Task: estimate the optB88-vdW//rev-vdW-DF2 result for PF2 adsorbed on Mo(110) (remark: the same calculation in rev-vdW-DF2 missed its lab check).
Answer: E_form (ref. HF(g), PH₃(g), H₂(g)) -2.73 eV

Q: What does r2SCAN give for a single H atom trapped in an O vacancy in amorphous InGaZnO₄, cooled at 3 K/ps (q = +1, d(H–Zn) = 1.74 Å, d(H–In) = 1.88 Å, d_min(H···O) = 2.88 Å) (remark: a learned potential made the glass; this method's wavenumbers just missed their lab check)?
A: The frequency of the highest harmonic H mode is 1448 cm^-1 and the q_Bader(H) is -0.41 e.

Task: estimate the HSE06 result for arsenic substituting for beryllium (AsBe) in bromellite (BeO) (using elemental reference phases for the atomic chemical potentials) (remark: not checked against measurements).
Answer: E_f(q = -3, E_F = E_VBM) 30.78 eV

Task: estimate the r2SCAN ΔSCF on r2SCAN+rVV10 geometries result for a C atom (bonded to 3 H and C; one of 3 alike) of intact adsorbed tBuCOOH on HfO₂(-111) (monoclinic, hydroxylated, 2.3 terminal OH nm⁻² + 2.3 bridging OH nm⁻²) (adsorbate coverage of 0.76 per nm²) (remark: not checked against measurements; at best metastable, as a reacted form is lower).
Answer: core-level C 1s binding-energy shift (relative to C bonded to 3 H and C in gaseous tBuCOOH) -0.75 eV, initial-state part of the C 1s shift (relative to C bonded to 3 H and C in gaseous tBuCOOH) 0.34 eV and final-state (screening) part of the C 1s shift (relative to C bonded to 3 H and C in gaseous tBuCOOH) -1.09 eV

Task: estimate the HSE06 result for substitutional F on the O site in amorphous Ga-Zn-O (Ga:Zn = 2:1) (on a threefold-coordinated O site with Ga neighbors at 1.85, 1.90 and 1.90 Å in the pristine host) (remark: a learned potential made the glass; not checked against measurements; one site in one model).
Answer: energy change on filling the oxygen vacancy from ½F₂ (charge 0 before and +1 after, Fermi level at the conduction band edge, negative if favourable) -3.22 eV and energy change on filling the oxygen vacancy from ½F₂ (charge +2 before and +1 after, Fermi level at the conduction band edge, negative if favourable) -4.74 eV

Q: What does HISS give for a peroxide center from intrinsic hole trapping (q = +2) in amorphous indium-gallium-zinc oxide with a metal atom ratio of 1:2:1 (on atoms up to a few Å from a valence-band-edge O atom initially bound to Zn (1.89 Å), Zn (1.92 Å) and Zn (1.94 Å)) (remark: a learned potential made the glass; not checked against measurements, and a related check on crystals missed; a single hole may be bound too weakly; one site in one model; includes a lasting rearrangement of the glass)?
A: The (2+/1+) charge transition level below the CBM is 1.81 eV and the (2+/1+) charge transition level above the VBM is 1.96 eV.

Q: What does HSE06 give for As on N's site in β-Si3N4 (P63/m) (on the N site with 3 Si neighbours at a mean 1.73 Å, net spin 0 μB at charge +2 and 1 μB at charge +1) (remark: one charge is never the lowest (negative U); such barriers missed their lab check, and real ones can be far lower)?
A: The Marcus-theory energy barrier to electron capture, initial charge +2 is 1.04 eV, the height of the crossing point above the initial-state minimum in the configuration coordinate diagram, hole capture at q = +1 is 0.12 eV and the Marcus hole-capture barrier, q = +1 is 0.00 eV.

Q: What does transition-state theory with Eckart tunneling on ωB97M-V//ωB97X-D3(BJ) give for the gas-phase silylation reaction InCl₃ + SiHCl₃ → In(SiCl₃)Cl₂ + HCl (remark: not checked against measurements)?
A: The log₁₀ of the second-order rate constant (cm³ molecule⁻¹ s⁻¹) in the infinite-pressure limit at 100 °C is -35.9, the log₁₀ of the second-order rate constant (cm³ molecule⁻¹ s⁻¹) in the infinite-pressure limit at 200 °C is -31.5, the log₁₀ of the second-order rate constant (cm³ molecule⁻¹ s⁻¹) in the infinite-pressure limit at 300 °C is -28.5 and the log₁₀ of the second-order rate constant (cm³ molecule⁻¹ s⁻¹) in the infinite-pressure limit at 400 °C is -26.4.